Within PBEsol, AgScZr₂ [P4mm] (remark: without LO-TO splitting) is found to have a highest zone-center phonon frequency of 204 cm-1. MgPtNiAl [F-43m] was studied in EAM (force field) (remark: without LO-TO splitting), where its highest zone-center phonon frequency equals 329 cm-1. CaAgSeI [R-3m] was studied in SevenNet-0+D3(BJ) (machine-learned potential) (remark: without LO-TO splitting), where its highest zone-center phonon frequency equals 202 cm-1. ZrNi₂Sn [P6₃/mmc] was studied in PBEsol (remark: without LO-TO splitting), where its highest zone-center phonon frequency equals 239 cm-1. ordered Mg₀.₅Cd₀.₅Se [R3m] was studied in PBEsol (remark: without LO-TO splitting), where its highest zone-center phonon frequency equals 279 cm-1. Within PBEsol, Ni₂Al [Fd-3m] (remark: without LO-TO splitting) is found to have a highest zone-center phonon frequency of 436 cm-1. HfZr₂Se₃Te₃ [P3m1] (at 1.5 GPa) was studied in rVV10 (remark: without LO-TO splitting), where its highest zone-center phonon frequency equals 234 cm-1. Ta2Al [P63/mmc] was studied in PBEsol (remark: without LO-TO splitting), where its highest zone-center phonon frequency equals 358 cm-1. CrB-type ScSi [Cmcm] (at 2.5 GPa) was studied in HSE06 (remark: without LO-TO splitting), where its highest zone-center phonon frequency equals 415 cm-1. Within r²SCAN+D3(BJ), α-AuO₂F₆ (at 2 GPa) (remark: without LO-TO splitting) is found to have a highest zone-center phonon frequency of 1823 cm-1. Within WC, Mg₄RhAg [P4/mmm] (remark: without LO-TO splitting) is found to have a highest zone-center phonon frequency of 346 cm-1. Within SevenNet-0 (machine-learned potential), PdNiAuSn [I-4m2] (remark: without LO-TO splitting) is found to have a highest zone-center phonon frequency of 149 cm-1. Within PET-OMat-S (machine-learned potential), A15-type V₃Ge (remark: without LO-TO splitting) is found to have a highest zone-center phonon frequency of 253 cm-1. Within PET-OMat-S (machine-learned potential), MoTaNb2W4 [C2/m] (remark: without LO-TO splitting) is found to have a highest zone-center phonon frequency of 277 cm-1. Within PBEsol, Sn₂Si₂CGe₃ [Amm2] (remark: without LO-TO splitting) is found to have a highest zone-center phonon frequency of 507 cm-1. eta-AuSn₄ [Ccce] (+1.6% uniaxial strain along [100], other dimensions held) was studied in r2SCAN (remark: without LO-TO splitting), where its highest zone-center phonon frequency equals 130 cm-1. Within HSE06+D3(BJ), NiSe₂ [P-3m1] (-2.4% biaxial strain in the (0001) plane) (remark: without LO-TO splitting) is found to have a highest zone-center phonon frequency of 315 cm-1. AlPS₄ [I-4] was studied in PBEsol (remark: without LO-TO splitting), where its highest zone-center phonon frequency equals 541 cm-1. AuCu₂VSe₄ [P-42m] was studied in BLYP (remark: without LO-TO splitting), where its highest zone-center phonon frequency equals 299 cm-1. ordered Zr₀.₅Ti₀.₅PtSi [P-4m2] (-2.4% biaxial strain in the (100) plane) was studied in PBEsol (remark: without LO-TO splitting), where its highest zone-center phonon frequency equals 379 cm-1. Within HSE06, ZnAl₂SnN₄ [I-42m] (remark: without LO-TO splitting) is found to have a highest zone-center phonon frequency of 705 cm-1. Within r2SCAN, ordered In₀.₅Ga₀.₅As₀.₂₅Sb₀.₂₅P₀.₅ [Pm] (at 2 GPa) (remark: without LO-TO splitting) is found to have a highest zone-center phonon frequency of 369 cm-1. Within MACE-MPA-0 (machine-learned potential), GeSiC [P3m1] (-2% uniaxial strain along [0001]) (remark: without LO-TO splitting) is found to have a highest zone-center phonon frequency of 661 cm-1. Within EAM (force field), D022 MoNi₃ (remark: without LO-TO splitting) is found to have a highest zone-center phonon frequency of 292 cm-1.